A neutral N vacancy (next to 6 Ti) in HfTi4N5 [C2/m] (30-atom cell) was studied in PBE, where its mean outward relaxation of the nearest neighbours around the defect equals 0.107 Å and its greatest distance moved by any host atom equals 0.115 Å.
Within PBE, a neutral Sn vacancy in HfSnTe4 [I-4] (under -1.2% of biaxial strain in the (001) plane, 30-atom cell) is found to have a mean outward relaxation of the nearest neighbours around the defect of -0.838 Å and a greatest distance moved by any host atom of 1.267 Å.
A neutral Hf vacancy defect (Vac_Hf) in scheelite HfGeO4 (24-atom cell) was studied in PBEsol, where its mean outward relaxation of the nearest neighbours around the defect equals 0.319 Å and its greatest distance moved by any host atom equals 0.786 Å.
Within r2SCAN, a neutral B vacancy defect (Vac_B) in MoAlB MAB phase [No. 63] (30-atom cell) (remark: doubtful: the result may have an error that comes from the set-up or the analysis) is found to have a mean outward relaxation of the nearest neighbours around the defect of -0.075 Å.
Within PBEsol, neutral antisite Al on the Ti sublattice (Al_Ti) in orthorhombic TiTaAg3Al3 [No. 25] (32-atom cell) is found to have a mean outward relaxation of the nearest neighbours around the defect of -0.009 Å and a greatest distance moved by any host atom of 0.251 Å.
Neutral antisite S on the Ni sublattice (S_Ni) (4-fold site) in tetragonal Ni3S4 [No. 141] (28-atom cell) was studied in PBEsol, where its mean outward relaxation of the nearest neighbours around the defect equals 0.181 Å and its greatest distance moved by any host atom equals 0.285 Å.
Within PBEsol, a neutral Si vacancy defect (Vac_Si) in monoclinic MgSiO3 [No. 12] (30-atom cell) is found to have a mean outward relaxation of the nearest neighbours around the defect of 0.242 Å and a greatest distance moved by any host atom of 0.897 Å.
Within PBEsol, neutral antisite Si on the Ge sublattice (Si_Ge) (next to 6 Co and 3 Ti) in trigonal Ti3Co3Ge2Si [No. 143] (27-atom cell) is found to have a mean outward relaxation of the nearest neighbours around the defect of -0.041 Å and a greatest distance moved by any host atom of 0.050 Å.
Within r2SCAN, a neutral Ir vacancy defect (Vac_Ir) in tetragonal RuIrO4 [No. 113] (24-atom cell) is found to have a mean outward relaxation of the nearest neighbours around the defect of 0.154 Å and a greatest distance moved by any host atom of 0.234 Å.
Within PBE, a neutral C vacancy defect (Vac_C) (next to 3 Si) in orthorhombic ordered Sn0.2Si0.8C [No. 44] (30-atom cell) is found to have a mean outward relaxation of the nearest neighbours around the defect of -0.002 Å and a greatest distance moved by any host atom of 0.329 Å.
A neutral In vacancy defect (Vac_In) in InN (36-atom cell) was studied in PBE, where its mean outward relaxation of the nearest neighbours around the defect equals 0.248 Å and its greatest distance moved by any host atom equals 0.311 Å.
A neutral Al vacancy defect (Vac_Al) (6-fold site) in trigonal Pt2Al3 [No. 164] (45-atom cell) was studied in r2SCAN, where its mean outward relaxation of the nearest neighbours around the defect equals 0.001 Å and its greatest distance moved by any host atom equals 0.064 Å.